Computed values

thin-film Al₀.₆₇Sc₀.₃₃N(0001) capacitor (wurtzite phase, SrO-terminated SrIrO₃(001) electrodes, short-circuited), 8 cation planes thick, ordered alloy with zigzag chains of the rarer cation, cubic perovskite SrIrO3 strained to fit the film, single domain, polarity named as it started, at the interface that the polarization points toward; r²SCAN+rVV10 (remark: not checked against measurements; the electrode is strained by up to 5.1%; the film didn't stay uniform, so its phase and any polarization are only the starting ones; an electrode reconstructed; an interface reacted); vertical distance between the outermost film cations and the electrode's surface plane: 2.43 angstrom; out-of-plane buckling of the electrode's atomic layer adjacent to the film: 1.02 angstrom; total Bader charge in the interface-side half of the electrode slab: -3.45 e/nm²; average net Bader charge of the outermost N in the film: -2.22 e; greatest out-of-plane protrusion of the film's N atoms past its interfacial cation layer: 0.04 angstrom
a shorted capacitor of polar (Pca21) Hf0.5Zr0.5O2 (001) between SrO-ended SrVO3(001) electrodes, 8 cation planes thick, ordered alloy, cubic perovskite SrVO3 strained to fit the film, abrupt single-domain model, polarization counted from cubic fluorite, at the interface that the polarization points toward; r²SCAN+rVV10 (remark: not checked against measurements; the electrode is strained by up to 6.8%); vertical distance between the outermost film cations and the electrode's surface plane: 2.31 angstrom; out-of-plane buckling of the electrode's atomic layer adjacent to the film: 0.59 angstrom; total Bader charge in the interface-side half of the electrode slab: -1.42 e/nm²; average net Bader charge of the outermost O in the film: -1.34 e; greatest out-of-plane protrusion of the film's O atoms past its interfacial cation layer: 0.25 angstrom